First-principles data

[PBEsol] Ba2MoWO6 in Fm-3m (remark: doubtful): formation energy = -2.5 eV per atom
[SCAN+rVV10] MgSn3PbSe5 in Cm (remark: doubtful: it includes the strain energy of another functional's geometry): formation energy = -0.6 eV per atom
[PBEsol] Ba2Pd6CuP in R-3m, rhombohedral: formation energy = -0.5 eV per atom
[SG4] In5P2AsSb2 in Imm2, orthorhombic (remark: doubtful: it includes the strain energy of another functional's geometry): formation energy = -0.1 eV per atom
[r2SCAN] Co2Ag2Cu in C2/m, monoclinic: formation energy = 0.3 eV per atom
[r2SCAN] SrRuNiSi2 in I-4m2, tetragonal: formation energy = -0.7 eV per atom
[SevenNet-0 (machine-learned potential)] Cs2KCrBr6 in Fm-3m, cubic: formation energy = -1.5 eV per atom
[PBEsol] Mo3PdSe8 in R-3: formation energy = -0.3 eV per atom
[PBEsol] YScCTe in P63mc, hexagonal: formation energy = -0.9 eV per atom
[MACE-MPA-0 (machine-learned potential)] ZrScCo4Al2 in P4/mmm: formation energy = -0.4 eV per atom
[LDA] Y4NbN5 in I4 (remark: doubtful: it includes the strain energy of another functional's geometry): formation energy = -2.2 eV per atom
[r2SCAN] AuCu2Zn in I4/mmm: formation energy = -0.1 eV per atom
[MACE-MPA-0 (machine-learned potential)] cobalt sulfoantimonide (CoSbS) in P21/c, monoclinic: formation energy = -0.4 eV per atom
[HSE06] MnNiP in P4/nmm, tetragonal (remark: doubtful: it includes the strain energy of another functional's geometry): formation energy = -0.6 eV per atom
[rMS-RPBEl] SnLaBiPbO6 in R3, rhombohedral (remark: doubtful: it includes the strain energy of another functional's geometry): formation energy = -1.6 eV per atom
[r2SCAN] Hf2ZrNi2Si3 in C2/m, monoclinic: formation energy = -0.9 eV per atom